Simulation summary

- hydroxylated α-Al$_{2}$O$_{3}$(0001) (15.3 bridging OH nm⁻²), reaction O-H* + AsCl3 → O-AsCl2* + HCl (first ligand exchange), 1.37 nm² cell: r2SCAN+rVV10 E$_{HOMO}$ − E$_{vac}$ of the slab before the reaction step -5.57 eV, vacuum-aligned lowest empty level of the slab before the surface reaction -0.60 eV, highest occupied level of the slab relative to the vacuum level after the reaction and removal of any gaseous product -6.55 eV, energy of the slab's lowest unoccupied state relative to the vacuum level after reaction and removal of any gas-phase product -1.97 eV
- cubic GaP, N-H pair ($\mathrm{N_{P}}$–$\mathrm{H_{i}}$), charge +1, C3v symmetry: RPBE at r2SCAN's lattice N-H bond distance at the defect in the 64-site cell with one k-point 1.030 Å
- bare Ta(110) slab, C atom (in C2H5Zn; bonded to 2 H, C and Zn) of reacted ZnEt2 (split into C2H5Zn (on Ta) and C2H5 (on Ta)), coverage 0.81 per nm²: RPBE ΔSCF on r2SCAN+rVV10 geometries (remark: its lab check passed, but had no case like this; other products may be lower; a charge-transfer final state, so the main line may lie higher) C 1s core-level binding energy relative to E$_{F}$ (calibrated against one experimental peak) 283.21 eV
- rock salt AlN with Li on 8.33% of the cation sites and Ta on 8.33% of the cation sites, stress-free, one quasi-random Al40Li4Ta4N48 cell: HSE06 on r2SCAN+rVV10 geometries (remark: not checked against measurements) valence band top measured from that of the wurtzite phase, using anion alignment -0.31 eV, E$_{CBM}$ − E$_{CBM}$(wurtzite), aligned at the anions 0.18 eV
- H_i near the amorphous-SiO$_{2}$/β-Ga$_{2}$O$_{3}$($\bar{2}$01) heterointerface, 5.2 Å into the β-Ga2O3 from interface 2, bonded to 1 O at charge +1, bonded to 2 Ga at charge -1: DFT-HSE06 (remark: one site in one model; the H stays a proton, with its electrons on the stack's own atoms; this method missed its lab check) isotropic Ga-69 hyperfine coupling constant of the atom with the largest spin density, charge state 0 2223.4 MHz
- Ga-Zn-O in the amorphous phase (Ga:Zn at. ratio 1:1), O atom (bonded to 1 Ga and 2 Zn at 1.80 to 1.94 Å), defect-free, quenched sample 6: HSE06 on r2SCAN geometries (remark: such values missed their lab check; a learned potential made the glass; the sign means little, as η is near 1) oxygen-17 quadrupolar coupling C_Q 4.04 MHz
- ZrSiO$_{4}$ in #141, N substituting for O ($\mathrm{N_{O}}$), net spin 1 μB at charge +4 and 2 μB at charge +3: DD-r2SCAN (remark: it has rearranged away from the named sites; the same atoms are lower as another defect; one charge is never the lowest (negative U); from an extrapolated curve; such values missed their lab check) lattice relaxation energy in charge state +4, starting from the relaxed structure of charge state +3 4.40 eV
- HfZrO$_{4}$ in #7, Mg-N pair ($\mathrm{Mg_{Hf}}$–$\mathrm{N_{O}}$), polar orthorhombic phase, Hf and Zr in alternate (001) planes, charge +2, spin 1/2, on the O site with 2 Hf and 1 Zr at a mean 2.11 Å, about C1 symmetry, nucleus: Zr with 7 O at 2.09 to 2.29 Å, 3.02 Å from the atom with the most spin: r2SCAN on HSE06 geometries ⁹¹Zr quadrupole coupling constant C$_{Q}$ -32.6 MHz, Voronoi atomic spin population ρ 0.012 electrons
- 4H-SiC in #186, complex of a C antisite on the Si site and vanadium substituting for Si, 4H polytype, charge 0, spin 1/2, on the quasi-cubic site of Si and the quasi-cubic site of Si, about C1 symmetry, nucleus: V with 4 C at 1.96 to 1.99 Å, part of the defect and with the most spin: DFT-HSE06 (remark: not checked against measurements) eQV_zz/h (⁵¹V) 4.77 MHz, EFG asymmetry parameter η 0.62
- the reaction NHN* → NH* + N* on Ir(100): RPBE//rev-vdW-DF2 (remark: not checked against measurements) energy of reaction with all species adsorbed separately -0.32 eV
- the reaction Si3H8* → SiH3SiH2* + SiH3* on Si-terminated Mo3Si(110) precovered with 17.0 O per nm², 1.35 nm² cell: r2SCAN+rVV10//rev-vdW-DF2 (remark: the same calculation in rev-vdW-DF2 missed its lab check on clean surfaces' barriers; the layer has a lower arrangement that the search missed; the surface itself rearranges; the program warned about an electronic state; counts from the reactant's rearranged layer; the top may be too high, as its layer is in a higher form than the reactant's; the search may have missed a lower arrangement of the layer; may include a further rebuilding of the surface; no saddle, and the path may rise further) peak energy of the proposed reaction pathway with respect to the gaseous reactant 2.49 eV
- single H₂O (molecular or dissociated into 2 OH) in a-InGaO (In:Ga = 1:5), at a site beside a void where it rests at charge 0 as two hydroxyls, with O bonded to Ga at 1.94 Å, In at 2.18 Å, In at 2.62 Å, and O bonded to Ga at 2.06 Å, In at 2.15 Å, Fermi level at the conduction band minimum, against water vapour: HISS (remark: a learned potential made the glass; not checked against measurements, and a related check on crystals missed; without dispersion; one site in one model; includes a lasting rearrangement of the glass) E$_{f}$ (q = 0) -0.69 eV
- a free-standing (100) film of 6 cation layers cut from polar orthorhombic (Pca21) ZrO2, polar axis c, 1×2 cell, bare, doped with 1 N for O and 1 F for O per 51 Å² cell, dopants in the middle layers: LDA on r2SCAN+rVV10 geometries (remark: not checked against measurements; the doped film is only metastable) nitrogen dissolution energy (HF + NH$_{3}$ in, H$_{2}$O out) 1.797 eV per N, vacuum-level step change abs(ΔE$_{vac}$(doped) − ΔE$_{vac}$(undoped)) 0.13 eV
- aqueous-phase acidic Si–Br hydrolysis with H$_{3}$O⁺ in a Si(SiH$_{3}$)$_{3}$–Br cluster representing silicon after halogen etching, 1 further explicit water, etchant at 1 mol/L, associative path: r2SCAN-D4/SMD//B3LYP-D4 (remark: this method missed its lab check; rough, as its top isn't a saddle; with so few waters the barrier may be far off) Gibbs free energy barrier at 25 °C (largest rise from the reactants or any preceding minimum) 123.9 kJ/mol, log10 k (Eyring, per bond, k in s⁻¹, 25 °C, 1 M etchant) -8.9
- α-In$_{2}$Se$_{3}$-type monolayer of GaInSe$_{2}$Te with Se-Ga-Te-In-Se stacking from the bottom, the polar form is the one with its fourfold metal below, in a form that is polar, but stacked as AbBaC, on the polar form's lattice: DFT-PBEsol (remark: not checked against measurements; rough, as the gap is nearly or fully closed; the gap closes away from the polar form, so it's sensitive to the k-mesh) energy measured from that of the polar configuration -0.21 meV per 5-atom cell
- amorphous In-Ga-Zn oxide (In:Ga:Zn = 4:1:1), H atom (of a hydroxyl; nearest O at 0.980 and 1.81 Å; its O has In at 2.20 Å (which has 6 O), In at 2.32 Å (6 O)) at interstitial H (charge -1; as a hydroxyl; nearest metals In at 2.5 Å, In at 2.7 Å, In at 2.8 Å, In at 3.2 Å and In at 3.3 Å): LAK on r2SCAN geometries (remark: such values missed their lab check, which had only other elements; a learned potential made the glass; metals trap two of the electrons, and in HSE06 such forms are almost never as stable as charge +1; includes a lasting rearrangement of the glass) ²H quadrupole coupling C_Q (eQV_zz/h) 0.248 MHz, EFG asymmetry parameter η 0.11
- Sn_In + F near the interface of amorphous HfO$_{2}$ on amorphous In$_{2}$O$_{3}$, 3.0 Å into the amorphous In2O3 from interface 1: DFT-HSE06 (remark: one site in one model; a metastable level; the glass itself may hold the carrier; involves a charge at which the stack's own anions bond to each other; this method missed its lab check) E$_{t}$ − E$_{v}$ (+2/+1), a-In$_{2}$O$_{3}$ 1.37 eV
- zircon-type HfSiO$_{4}$, B substituting for Si ($\mathrm{B_{Si}}$), net spin 2 μB at charge +1 and 1 μB at charge 0: DFT-HSE06 (remark: the same atoms are lower as another defect; from an extrapolated curve; such values missed their lab check) lattice relaxation energy in charge state +1, starting from the relaxed structure of charge state 0 1.08 eV, Huang–Rhys factor on the q = +1 potential energy surface, starting from the q = 0 structure 31
- one Se atom on free-standing monolayer h-BN with a four-vacancy pore of one removed N and its three neighbours, its 6 rim atoms exchanged for O, where it lands: HSE06-D3(BJ) on r2SCAN+rVV10 geometries M$_{tot}$ (spin) 2 Bohr magnetons, calculated E$_{g}$ at Γ (68-atom periodic sheet) 1.90 eV
- single Pb atom adsorbed on monolayer hexagonal BN: transition-state theory on PBEsol with r2SCAN+rVV10's prefactor (remark: the same calculation in r2SCAN+rVV10 missed its lab check on barriers) hopping rate per path in the easiest direction at 25 °C 3.6e+08 s⁻¹, hopping rate per path in the easiest direction at 100 °C 2e+09 s⁻¹, hopping rate per path in the easiest direction at 250 °C 1.4e+10 s⁻¹, hopping rate per path in the easiest direction at 400 °C 4e+10 s⁻¹
- single Sb adatom at a type-A step edge (square microfacet) of Ag(111): r2SCAN+rVV10 relative energy of the lower-edge step site (terrace = 0) -0.874 eV
- *CH$_{3}$CH(CH$_{3}$)NCHCH → *CH$_{3}$CH(CH$_{3}$)N + *C$_{2}$H$_{2}$ on the Al-terminated (10$\bar{1}$1) facet of Ni$_{2}$Al$_{3}$: rev-vdW-DF2 stretched C-N bond length in the TS geometry (bond breaking) 2.00 Å, magnitude of the TS imaginary frequency with the slab atoms held fixed 288 cm-1, net Bader charge on the adsorbate in the activated complex -3.19 e, zero-point energy correction to the forward activation energy -0.13 eV
- amorphous Ga-Zn oxide (Ga:Zn = 2:1), O atom (bonded to 2 Ga and 1 Zn; 2.72 Å from the defect) at an O vacancy holding one H (charge +1; as H on metal; the missing O was bonded to 2 Ga and 1 Zn; nearest metals Ga at 1.7 Å, Zn at 3.0 Å, Ga at 3.0 Å, Ga at 3.2 Å and Ga at 3.5 Å): LAK on r2SCAN geometries (remark: such values missed their lab check; a learned potential made the glass; includes a lasting rearrangement of the glass) oxygen-17 quadrupolar coupling C_Q 4.07 MHz
- amorphous Ga-Zn oxide (Ga:Zn = 5:1), O atom (bonded to 3 Ga at 1.83 to 1.98 Å), defect-free, quenched sample 8: DFT-r2SCAN (remark: such values missed their lab check; a learned potential made the glass) oxygen-17 quadrupolar coupling C_Q 6.07 MHz, EFG asymmetry parameter η 0.08